{"compound": "scission of surface-bound IrH(PF3)4 into surface-bound IrH(PF3)3 and PF3 on Ir(111) predosed with P to 5.0 atoms/nm²", "system": "surface cell area 1.61 nm²", "method": "optB88-vdW//rev-vdW-DF2", "remark": "the same calculation in rev-vdW-DF2 missed its lab check on clean surfaces' barriers", "activation barrier from the adsorbed reactant [eV]": 0.85, "energy of the transition state relative to the gas-phase reactant [eV]": 0.05}
{"compound": "[Cu(Me-amd)]2/H2O2 thermal ALD of Cu on Cu(111)", "system": "doses: 10 Pa for 2 s then 100 Pa for 10 s, with 5 s purges, Me-amd: N,N'-dimethylacetamidinate", "method": "a mean-field microkinetic model on r2SCAN+rVV10//rev-vdW-DF2 (worse than guessing on published processes)", "remark": "this model missed its lab check; the precursor already loosens a ligand as it lands; the model has no sink for the precursor's carbon, so any that stays limits growth; saturation is unsure, as dense layers rebuild the surface; no growth of Cu, with solid CuO favoured; that may be false, as this functional puts deposition too far uphill", "net Cu growth per cycle (100 °C) [atoms/nm²]": 0.00}